KTl2NbS4 [Pmn2_1, no. 31] was studied in r2SCAN+rVV10, where its formation energy equals -0.94 eV/atom.
La12Co7Al [R-3, no. 148] was studied in DFT-r2SCAN, where its net magnetic moment equals 0.00 μB/atom.
LaNdAl2O6 [Imm2, no. 44] was studied in DFT-r2SCAN, where its mean electron effective mass equals 0.62 m_e.
potassium ytterbium diselenide (KYbSe2) [R-3m, no. 166] was studied in r2SCAN+rVV10, where its colour CIELAB (L*) equals 42, its colour CIELAB (a*) equals -1, its colour CIELAB (b*) equals -13 and its colour CIELAB (C*) equals 13.
Cs2HgMnCl6 [Fm-3m] was studied in r2SCAN+U+rVV10, where its mean field temperature equals 44 K, its Curie Weiss temperature equals -132 K, its magnon bandwidth equals 9.1 meV and its fastest magnon speed equals 7.1 km/s.
Within DFT-r2SCAN, Li3PaU3S8 [R-3m, no. 166] is found to have a site moments (Pa) of 0.95 μB and a site moments (U) of 2.50 μB.
MgGaSn2 [Cmmm, no. 65] was studied in DFT-r2SCAN, where its absorption of a small sphere in water (400 to 700 nm) equals 5.9 μm²/μm³ and its absorption of a small sphere in water (700 to 1350 nm) equals 1.4 μm²/μm³.
Within r2SCAN+rVV10, GdSeI [Pmmn, no. 59] is found to have a mean electron effective mass of 5.50 m_e.
Li3PmTm2Te6 [C2/m, no. 12] was studied in r2SCAN+rVV10, where its hole mass (normal to the ab plane) equals 0.31 m_e, its hole mass (along b) equals 1.0 m_e and its hole mass (along a) equals 1.0 m_e.
Within DFT-r2SCAN, Y8Pd2Ag [C2/m, no. 12] is found to have a resistivity times mean free path along worst axis of 33.0 ×10⁻¹⁶ Ω m² and a spin polarisation of current of 5 %.
ErRe2 [P63/mmc] was studied in DFT-r2SCAN, where its unscreened plasma energy of free electrons equals 4.14 eV, its least unscreened plasma energy over polarisations equals 3.94 eV, its plasmonic quality −ε1/ε2 at 633 nm equals 0.26, its sunlight absorbed by an opaque piece equals 36 %, its daylight through a 10 nm film equals 18 % and its mean interband ε2 from 800 to 2500 nm equals 54.
LaGaF6 [Fm-3m, no. 225] was studied in DFT-r2SCAN, where its field gradient Vzz (La) equals 0.00 ×10²¹ V/m², its field gradient Vzz (Ga) equals 0.00 ×10²¹ V/m², its field gradient Vzz (F) equals 9.64 ×10²¹ V/m² and its field gradient's asymmetry (F) equals 0.00.
Within r2SCAN+rVV10, Ba2LaMnSe5 [Cmc2_1, no. 36] is found to have a mean Bader basin volume (Ba) of 27.0 Å³, a mean Bader basin volume (La) of 22.2 Å³, a mean Bader basin volume (Mn) of 13.9 Å³ and a mean Bader basin volume (Se) of 36.2 Å³.
Pd8As [I4/mmm, no. 139] was studied in DFT-r2SCAN, where its plasma frequency equals 4.49 eV, its rms Fermi velocity equals 3.10 ×10⁵ m/s, its resistivity times mean free path equals 8.94 ×10⁻¹⁶ Ω m², its lowest plasma frequency equals 4.35 eV, its highest plasma frequency equals 4.77 eV and its resistivity times mean free path along best axis equals 8.34 ×10⁻¹⁶ Ω m².
Within DFT-r2SCAN, V3Ga2N [P4_132, no. 213] is found to have an electrons per atom (filled shells, N 2p) of 4.1 and a band centre from the Fermi level (filled shells, N 2p) of -5.85 eV.
Within DFT-r2SCAN, Nb2Ir2GeSi [Pm] is found to have a mean Bader charge (Nb) of 1.50 e, a mean Bader charge (Ir) of -1.65 e, a mean Bader charge (Ge) of 0.00 e and a mean Bader charge (Si) of 0.29 e.
Within DFT-r2SCAN, Ti6Sb2P [P-62m] is found to have an electrons per atom (filled shells, Ti 3d) of 3.1, a band centre from the Fermi level (filled shells, Ti 3d) of -1.76 eV, an electrons per atom (filled shells, Sb 5s) of 1.5, a band centre from the Fermi level (filled shells, Sb 5s) of -10.65 eV, an electrons per atom (filled shells, Sb 5p) of 3.8 and a band centre from the Fermi level (filled shells, Sb 5p) of -4.02 eV.
Ca2MgCu [Cmcm] was studied in DFT-r2SCAN, where its field gradient Vzz (Ca) equals 0.87 ×10²¹ V/m², its field gradient's asymmetry (Ca) equals 0.00, its quadrupole coupling size (Ca) equals 0.862 MHz, its highest NQR line (Ca) equals 0.185 MHz, its field gradient Vzz (Mg) equals 0.37 ×10²¹ V/m² and its field gradient's asymmetry (Mg) equals 0.82.
Within DFT-HSE06, BaCuCrF7 [C2, no. 5] is found to have a theoretical least direct gap of 4.34 eV.
CsRb2CeCl8 [P2/m] was studied in r2SCAN+rVV10, where its formation energy equals -2.17 eV/atom.
praseodymium disilicide (PrSi2) [I4_1/amd, no. 141] was studied in DFT-r2SCAN, where its interband ε2 (3 eV) equals 12 and its interband ε2 (5 eV) equals 10.
Within DFT-r2SCAN, Cu3Zn2Al [Cmmm, no. 65] is found to have a mean Bader charge (Cu) of -0.60 e, a mean Bader charge (Zn) of 0.15 e and a mean Bader charge (Al) of 1.51 e.
Within r2SCAN+rVV10, C6H4N2O4 [P2_1/c, no. 14] is found to have a field gradient Vzz (N) of -2.41 ×10²¹ V/m², a field gradient's asymmetry (N) of 0.04, a quadrupole coupling size (N) of 1.19 MHz and a highest NQR line (N) of 0.906 MHz.
SrCo2SbF8 [P-1, no. 2] was studied in r2SCAN+U, where its nearest neighbours (Co–F) equals 2.08 Å, its nearest neighbours (Sb–F) equals 2.24 Å and its nearest neighbours (Sr–F) equals 2.45 Å.